1. ZnCuCr4Se8 (F-43m): DFT (r2SCAN) (remark: doubtful: it includes the strain energy of another functional's geometry) energy of mixing from CuCr2Se4 and ZnCr2Se4 in the Fd-3m structure 6.282 meV/atom